DFT results

Task: estimate the GGA-PBEsol result for an atomically thin sheet of Y4C4IBr3 (remark: doubtful: it includes the strain energy of another functional's geometry).
Answer: ΔE_mix vs. isostructural 2D YCBr and 2D YCI 1.061 meV atom⁻¹